Computed values

Crystal  Space group  Case  Functional  Remark  Result
hexagonal NiCo<sub>6</sub>Ge  P-6m2  -  PET-OMat-S (machine-learned potential)  -  C<sub>44</sub> 69.80 GPa; VRH Poisson's ratio 0.307; longitudinal acoustic velocity (polycrystalline average) 5.638 km s⁻¹; shear sound speed (polycrystalline) 2.974 km s⁻¹; Debye temperature from elastic constants 443.6 K
Ta6Te  C2/c  -  HISS  -  cell volume per atom 19.4 Å³ per atom
tetragonal MnRh<sub>5</sub>Cu<sub>2</sub>  I4/mmm  +0.8% equibiaxial strain in (100)  PET-OMat-S (machine-learned potential)  -  cell volume per atom 13.5 Å³ per atom
tetragonal ordered CsMg<sub>0.5</sub>Cd<sub>0.5</sub>P  P-4m2  -  PBEsol  doubtful  hole conductivity effective mass (directional harmonic mean) 0.587 mₑ